Computed values

Calculations on hexagonal BaPdS3 (barium palladium sulfide) (No. 194) with HSE06 hybrid DFT yield a theoretical min. direct gap of 0.96 eV.
With HSE06 hybrid DFT, we obtain for trigonal ZrPa2O5S2 (No. 156) a theoretical min. direct gap of 2.67 eV.
With HSE06 hybrid DFT, we obtain for orthorhombic K2PtSe2 (potassium platinum selenide) (No. 71) a theoretical min. direct gap of 2.63 eV and a theoretical E_gap with SO coupling of 2.00 eV.
Calculations on orthorhombic Tl2Cd3Se4 (thallium cadmium selenide) (No. 72) with HSE06 hybrid DFT yield a theoretical min. direct gap of 1.97 eV.
With GGA-PBE, we obtain for trigonal BaGeTeO6 (No. 149) a theoretical min. direct gap of 3.13 eV.
With r²SCAN+U, we obtain for triclinic VSiO7P (No. 1) a theoretical min. direct gap of 2.08 eV.
Calculations on tetragonal KAuSe2 (potassium gold selenide) (No. 127) with HSE06 hybrid DFT yield a theoretical min. direct gap of 2.02 eV, a D_calc of 5.71 g/cm3 and a formation energy with respect to competing phases of -16 meV atom⁻¹.
With HSE06 hybrid DFT, we obtain for rhombohedral K2BiScTe4 (potassium bismuth scandium telluride) (No. 166) a theoretical min. direct gap of 1.88 eV, a D_calc of 5.04 g/cm3 and a formation energy with respect to competing phases of 11 meV atom⁻¹.
Calculations on cubic lanthanum trihydride with r²SCAN+rVV10 yield a theoretical min. direct gap of 0.24 eV. Measurements on LaH3 (Fm-3m) find an optical gap of 1.87 eV.
With HSE06 hybrid DFT, we obtain for rhombohedral B3PO3 (No. 146) a theoretical min. direct gap of 4.05 eV.
Calculations on monoclinic Rb2NaAu3As2 (rubidium sodium gold arsenide) (No. 11) with HSE06 hybrid DFT yield a theoretical min. direct gap of 1.23 eV.
With HSE06 hybrid DFT, we obtain for trigonal WMgTe2Cl2 (No. 156) a theoretical min. direct gap of 1.38 eV.
Calculations on tetragonal rubidium ozonide (No. 140) with r2SCAN meta-GGA yield a theoretical min. direct gap of 1.73 eV.
With r²SCANh, we obtain for HfTi2O6 (C2/m) a theoretical min. direct gap of 3.80 eV, a D_calc of 6.71 g/cm3 and a formation energy with respect to competing phases of 224 meV atom⁻¹.
Calculations on monoclinic YbNaSi2O6 (No. 15) with r2SCAN meta-GGA yield a theoretical min. direct gap of 1.09 eV.
With HSE06 hybrid DFT, we obtain for Li3N (R3m) a theoretical min. direct gap of 3.37 eV.
Calculations on CaGe2Cl4 (P-3m1) with HSEsol yield a theoretical min. direct gap of 1.11 eV, a D_calc of 2.62 g/cm3 and a formation energy with respect to competing phases of 37 meV atom⁻¹.
Calculations on Ag2LaAlS4 (I-42m) with HSE06 hybrid DFT yield a theoretical min. direct gap of 1.50 eV.
With r2SCAN meta-GGA, we obtain for trigonal barium metatantalate (No. 162) a theoretical min. direct gap of 4.99 eV. Experimentally, BaTa2O6 (tetragonal, P4/mbm) has a band gap of 3.8 eV.
With HSE06 hybrid DFT, we obtain for trigonal Ca2InAl3P4 (calcium indium aluminum phosphide) (No. 156) a theoretical min. direct gap of 2.11 eV.
With HSE06 hybrid DFT, we obtain for SrSnN2 (Pbca) a theoretical min. direct gap of 2.28 eV.
Calculations on CeCd3As3 (P63/mmc) with r2SCAN meta-GGA yield a theoretical min. direct gap of 0.66 eV.
Calculations on rhombohedral SrBiSnI4 (strontium bismuth tin iodide) (No. 166) with HSE06 hybrid DFT yield a theoretical min. direct gap of 0.36 eV.
With HSEsol, we obtain for trigonal ScAgP2Se6 (No. 163) a theoretical min. direct gap of 2.50 eV, a D_calc of 4.65 g/cm3 and a formation energy with respect to competing phases of -53 meV atom⁻¹.